DFT results

[rev-vdW-DF2//r2SCAN+rVV10] clean Mo(110) surface, reaction Hf(NMe2)4 → C8H23HfN4* + H* (by C-H scission; Hf(NMe2)4 = tetrakis(dimethylamido)hafnium) at a full inhibitor layer of butylphosphonic acid (bound by BuPO3H2 → PC4H10O3* + ½ H2; 5.9 per nm²), less one molecule per cell,, surface cell area 1.54 nm² (remark: not checked against measurements; a structure isn't fully relaxed; from a constrained structure, not a true saddle; the inhibitors move aside, over an unknown barrier; the reference layer relaxed to a lower form): transition-state energy (relative to the separated reactants) = 7.08 eV, activation barrier (from the adsorbed state) = 7.57 eV, shift of the transition-state energy by the inhibitor (inhibited less uninhibited surface, each at its best site) = 9.90 eV
[r2SCAN+rVV10] phenol adsorbed on Ir(111), with a quarter layer of O in fcc hollows (2×2), adsorbed as the whole molecule, 0.98 per square nanometre (remark: a bond of the surface opens): deformation energy of the surface = 2.44 eV, deformation energy of the adsorbate = 4.04 eV, interaction energy of the deformed adsorbate and surface = -8.51 eV, nonlocal dispersion term of the adsorption energy = -0.82 eV
[transition-state theory on r2SCAN+rVV10] methylated amorphous SiO₂ with 2.8 × 10¹⁴ Si-CH₃/cm² and 1.4 × 10¹⁴ OH/cm² (SiOCH model), dicarbonyl(cyclopentadienyl)(ethyl)ruthenium adsorbed on a full inhibitor layer of acetic acid (bound by AcOH + OH* → C2H3O2* + H2O; 0.7 per nm²), surface cell area 1.45 nm² (remark: not checked against measurements; one patch of a glass that a learned potential made; the slab may have a lower form; with estimated vibrations): log10 of the rate constant of molecular desorption in s⁻¹ (150 °C) = 12.2
[DFT (r2SCAN)] amorphous oxide with a metal composition of In:Ga:Zn = 1:1:4, O atom (bonded to 1 In and 4 Zn; to 4 Zn without the defect; 3.32 Å from the defect) at an O vacancy (charge +2; the missing O was bonded to 2 Ga and 1 Zn; nearest metals Zn at 2.6 Å, Ga at 3.0 Å, Zn at 3.1 Å, Ga at 3.1 Å and In at 3.1 Å) (remark: such values missed their lab check; a learned potential made the glass; includes a lasting rearrangement of the glass): quadrupole coupling C_Q of ¹⁷O = 2.54 MHz, field-gradient asymmetry η = 0.64
[PBE0-D3(BJ)//ωB97X-D3(BJ)] gas-phase EI fragmentation YCl₃(PH₃) + e⁻ → [YCl₂(PH₃)]⁺ + Cl + 2e⁻ (remark: not checked against measurements): thermochemical threshold energy at 0 K = 11.20 eV
[RPBE//rev-vdW-DF2] Ni(iPr-amd)2 adsorbed on Ni/Si-terminated NiSi(111), iPr-amd: N,N'-diisopropylacetamidinate (remark: the same calculation in rev-vdW-DF2 missed its lab check): adsorption energy (negative if bound) = -0.10 eV, formation energy (against Ni(s), CH4(g), NH3(g) and H2(g)) = 18.43 eV
[PBE0-D3(BJ)/SMD//B3LYP-D4 with no outer waters] aqueous-phase conversion of [In(H₂O)₆]³⁺ to [In(C₅H₇NO₄)(H₂O)₃]⁺ by uptake of C₅H₇NO₄²⁻ and loss of 3 H₂O, ligand, in any protonation state: L-glutamate (remark: the same calculation in ωB97M-V/SMD missed its lab check; the method's mean absolute error on like measurements is 8.8 log units): log10 of the binding constant at 25 °C = 30.3
[r2SCAN on r2SCAN+rVV10 geometries] amorphous carbon hydrogenated to 36 at.% H (model composition C₉₆H₅₄), one Cl2 molecule (remark: not checked against measurements; the glass is a bond-switching model; for the intact gas, which may also react with the glass): solution energy at the lowest site (from the free gas, negative if bound, median over 5 cells) = 2.14 eV
[LAK on r2SCAN geometries] GaN in the P63mc structure containing 6.1×10²⁰ germanium impurities per cubic centimeter on 1.39% of the nitrogen lattice positions, neutral dopants in a periodic supercell, undoped r2SCAN lattice parameters, without SOC (remark: not checked against measurements): calculated mean energy of the lowest minority-spin Ge p level in the gap (above the valence band edge) = 0.88 eV, calculated bottom of the lowest minority-spin Ge p level in the gap (above the valence band edge) = 0.85 eV, calculated top of the lowest minority-spin Ge p level in the gap (above the valence band edge) = 0.90 eV, filling of the lowest minority-spin Ge p level in the gap = 100 %, share on Ge of the lowest minority-spin Ge p level in the gap = 29 %
[PBEsol ΔSCF on r2SCAN+rVV10 geometries] bare TiN(100) surface, surface Ti atom (bonded to 5 N, and to 2 C of the adsorbate; 0.4 Å above the adsorbate-free surface's top heavy atom) beside intact adsorbed 3-hexyne, adsorption density 0.86 nm⁻² (remark: its lab check passed, but had no case like this; its calibration, in a metal, may not carry over; a bond of the surface opens): core-level Ti 2p3/2 binding energy (from the Fermi level, calibrated to one measured line) = 454.71 eV
[DFT (r2SCAN)] amorphous oxide with a metal composition of In:Ga:Zn = 2:3:1, Ga atom (with a share of the trapped electrons; neighbours O at 1.90, 1.93 and 1.98 Å; nearest metal Ga at 2.40 Å; 2.52 Å from the defect) at interstitial H (charge -1; as a hydroxyl; nearest metals Zn at 2.5 Å, Ga at 2.5 Å, Ga at 2.6 Å, Ga at 2.8 Å and Ga at 3.2 Å) (remark: such values missed their lab check; a learned potential made the glass; metals trap two of the electrons, and in HSE06 such forms are almost never as stable as charge +1): quadrupole coupling C_Q of ⁷¹Ga = 38.4 MHz, field-gradient asymmetry η = 0.43
[DFT (LDA)] ferroelectric Pca21-phase ZrO₂ with uncompensated V_O (1.56% of O sites), (001) film, ε_biaxial = +2%, Zr₃₂O₆₃ per cell, monodomain, long axis ∥ x_1, P (vs. fluorite) along +x_3 (remark: not checked against measurements): elastic constant C11 = 319 GPa, elastic constant C22 = 363 GPa, elastic constant C33 = 313 GPa, elastic constant C23 = 109 GPa, elastic constant C13 = 95 GPa, elastic constant C12 = 111 GPa
[DD-PBE0] H interstitial in amorphous Ga₂O₃, N = 180 atoms, sample 2 (remark: a learned potential made the glass; not checked against measurements): transition level below conduction band (+1/-1, between each charge's most stable site, counting only the hydride at -1) = 0.64 eV, transition level below conduction band (+1/-1, between each charge's most stable site) = 0.64 eV
[HSE06 on r2SCAN geometries] a-InGaZnO₄ obtained at a quenching rate of 3 K ps⁻¹, O atom (bonded to 2 Ga and 1 Zn; 2.99 Å from the defect) at an O vacancy (charge +2; the missing O was bonded to 1 In, 1 Ga and 2 Zn; nearest metals Zn at 2.2 Å, In at 2.5 Å, Ga at 2.7 Å, Zn at 3.0 Å and In at 3.5 Å) (remark: such values missed their lab check; a learned potential made the glass; includes a lasting rearrangement of the glass): quadrupole coupling C_Q of ¹⁷O = 4.61 MHz
[r2SCAN+rVV10] H-terminated Si(100)-(2×1), one H per dimer atom, etch step (*Ge)2(*SiH)SiH + HCl(g) → (*Ge)(*SiH)SiHCl + *GeH (HCl breaking the Si-Ge back bond; Ge in place of two of the site's Si neighbours), 1.18 nm² supercell (remark: not checked against measurements): adsorption energy before reaction (negative if bound) = -0.17 eV, reaction energy (from the separated reactants to the product) = -0.12 eV
[r2SCAN on r2SCAN+rVV10 geometries] O(2×2)/Ru(0001) surface with hcp-site O at 1/4 ML coverage, surface O atom (bonded to 3 Ru, and to Al of the adsorbate; 0.2 Å above the adsorbate-free surface's top heavy atom) beside reacted AlMe3 (split into C2H6Al (on O and Ru) and CH3 (on Ru)), adsorption density 0.99 nm⁻² (remark: other products may be lower): Bader charge of O (ground state) = -1.18 e, Bader charge of O (with the core hole, counting its charge) = -0.81 e
[PBEsol on r2SCAN geometries] Na on Ta's site in amorphous Ta36Si14N50, mean over sites (remark: not checked against measurements; a learned potential made the glass; only 1 site gave a value): substitution energy (against bulk Na and bulk Ta) = 1.49 eV
[PBE0-D3(BJ)//ωB97X-D3(BJ)] the gas-phase dissociative ionization e⁻ + SiH2(NsBu2) → SiH(NsBu2) + H⁺ + 2 e⁻ (remark: not checked against measurements): thermochemical threshold energy at 0 K = 15.85 eV
[r2SCAN+rVV10 on rev-vdW-DF2 geometries] bare Ag(111), ordered monolayer of the thiol C4H10S (R-SH → RS* + ½ H2, R = butyl), 4.63 molecules per nm², 1 per cell (remark: this kind of calculation missed its lab check; without the metal adatoms that real thiolates bind; such changes were mostly too negative): change in work function on coating = -0.46 eV
[rev-vdW-DF2//r2SCAN+rVV10] otherwise clean AlAs(110), reaction PH3(g) + CH3* → PH2* + CH4(g) (exchange with a surface group; the molecule's H atom bonds to the surface group's C atom, and the rest of the molecule stays on the surface) at a surface Al atom, a neighbouring As bears H, 1.36 nm² cell (remark: not checked against measurements): adsorption energy before reaction (negative if bound) = -0.97 eV, reaction energy (from the separated reactants to the separated products) = -0.59 eV, reaction energy (from the separated reactants to the adsorbed products, before desorption) = -0.78 eV, desorption energy of the gaseous product = 0.19 eV
[ωB97M-V/SMD//B3LYP-D4] the aqueous oxidation of the Si-Si bond of SiH2-SiH2 in the ring SiH2(SiH2)4 (a cluster model of amorphous silicon) by HO2⁻, 3 further explicit waters, etchant at 1 mol/L, an alternative to the lowest path found, multistep oxidation (remark: this method missed its lab check): Gibbs energy barrier at 25 °C (largest rise from the reactants or any minimum reached first) = 52.6 kJ/mol
[rev-vdW-DF2] Ru_Mo in free-standing monolayer 2H-MoS₂ (remark: such values missed their lab check): transition level above valence band (0/-1) = 1.83 eV, transition level below conduction band (0/-1) = -0.11 eV, transition level relative to the vacuum level (0/-1) = -4.33 eV
[transition-state theory on optB88-vdW//r2SCAN+rVV10] clean Cu(111) surface, HfI4 adsorbed on a full inhibitor layer of 3-hexyne (bound by hexyne → C6H9* + ½ H2; 2.7 per nm²), less one molecule per cell,, surface cell area 1.48 nm² (remark: not checked against measurements; the inhibitors move aside, over an unknown barrier; with estimated vibrations): Arrhenius activation energy of molecular desorption (250 °C) = 2.15 eV, log10 of the rate constant of molecular desorption in s⁻¹ (150 °C) = -7.4, log10 of the rate constant of molecular desorption in s⁻¹ (250 °C) = -2.5, log10 of the rate constant of molecular desorption in s⁻¹ (350 °C) = 0.8
[transition-state theory on rev-vdW-DF2//r2SCAN+rVV10] amorphous Si3N4 with 4.3 NH2 and 4.3 NH per nm², reaction [C6H4N3]* + HfCl4 → Cl* + [C6H4N3]HfCl3 at a full inhibitor layer of benzotriazole (bound by benzotriazole + NH2* → C6H4N3* + NH3; 3.4 per nm²), 1.16 nm² cell, gas at 10 Pa (remark: not checked against measurements; its edge-sharing tetrahedra may be unusually reactive; one patch of a glass that a learned potential made; the slab has a lower form; with estimated vibrations): log10 of the net rate per site in s⁻¹, ignoring competing reactions (150 °C) = -18.4, log10 of the net rate per site in s⁻¹, ignoring competing reactions (250 °C) = -15.3, log10 of the net rate per site in s⁻¹, ignoring competing reactions (350 °C) = -13.1
[r2SCAN+rVV10] initially clean m-HfO₂(1̄11) after O → 2 Br exchange at 1.5 O sites per nm², 1.31 nm² supercell: mean Bader charge (added Br bonded to 2 Hf) = -0.65 e, mean Br-Hf bond length (added Br bonded to 2 Hf) = 2.819 Å
[r2SCAN+rVV10//rev-vdW-DF2] SiH3Cl adsorbed on Si-terminated NiSi2(111) precovered with 2.6 dmap per nm², 1.54 nm² cell, dmap: 1-dimethylamino-2-propoxide (remark: the same calculation in rev-vdW-DF2 missed its lab check on clean surfaces; an adsorbed state may be short-lived): adsorption energy (negative if bound) = -0.55 eV
[PBEsol ΔSCF on r2SCAN+rVV10 geometries] gaseous chloromethane (CH3Cl), Cl atom (bonded to C), free gas-phase molecule: core-level Cl 2p3/2 binding energy (from the vacuum level, calibrated to one measured line) = 206.32 eV, core-level Cl 2p3/2 binding-energy shift (relative to Cl bonded to H in gaseous HCl) = -1.07 eV
[DFT (r2SCAN)] molybdenum phosphide [P6̄m2], Al diffusion by exchange with a vacancy, on the P sublattice, in a pair with one P vacancy (remark: this method missed its lab check): activation energy of diffusion at a fixed vacancy concentration = 1.96 eV
[CCSD(T)//ωB97X-D3(BJ)] gas-phase dissociative electron attachment e⁻ + SnMe(OH)2 → SnMe(OH) + OH⁻ (remark: not checked against measurements): thermochemical threshold energy at 0 K = 0.63 eV
[ωB97M-V//r2SCAN+rVV10] hydroxylated m-ZrO₂(1̄11), bridging OH coverage 4.5 nm⁻², reaction [C4H9O]* + Ru(tmm)(CO)3 → [C4H9O]Ru(tmm)(CO)2* + CO (Ru(tmm)(CO)3 = tricarbonyl(trimethylenemethane)ruthenium) at a full inhibitor layer of butanal (bound by butanal + H* → C4H9O*; 3.0 per nm²), less one molecule per cell,, surface cell area 1.33 nm² (remark: not checked against measurements; an unconfirmed saddle): transition-state energy (relative to the separated reactants) = 0.82 eV, activation barrier (from the adsorbed state) = 1.89 eV
[transition-state theory on ωB97M(2)//PBE0-D3(BJ)] gas-phase reaction TiCl3(O2CH) → TiHCl3 + CO2 (remark: not checked against measurements): log10 of the high-pressure rate constant in s⁻¹ (200 °C) = -4.0, log10 of the high-pressure rate constant in s⁻¹ (300 °C) = -0.9, log10 of the high-pressure rate constant in s⁻¹ (400 °C) = 1.2
[hybrid DFT (HSE06)] diamond (carbon), Ru interstitial defect, using elemental reference phases for the atomic chemical potentials (remark: a lower state may be missing; not converged with the cell's size; a hybrid suits this metal reservoir poorly; not checked against measurements): formation energy with Fermi level in mid gap = 19.39 eV, most stable charge with Fermi level in mid gap = 0.00 e, formation energy with Fermi level at valence band top (charge +1) = 17.06 eV, formation energy with Fermi level at valence band top (charge 0) = 19.39 eV, formation energy with Fermi level at valence band top (charge -1) = 23.01 eV